| compound | symmetry | system | method | remark | result |
|---|---|---|---|---|---|
| VPt4Si5 | P3m1 | +1.6% biaxial strain in the (0001) plane | HSE06 | - | volume 16 A^3/atom |
| Rb2MgCaF6 | Fm-3m, no. 225 | - | HSE06 | - | calculated Eg (direct) 9.154 eV |
| NbPt3 | Pm-3m, no. 221 | - | HSE06 | - | D(E) averaged from about 0.2 eV below to about 0.2 eV above EF 1.094 states/eV per atom; Fermi velocity averaged over the Fermi surface 3.085 10⁵ m/s |
| ZnNi5 | Cmmm, no. 65 | - | SevenNet-0 (machine-learned potential) | without LO-TO splitting | highest-frequency Γ mode without LO–TO splitting 279 1/cm |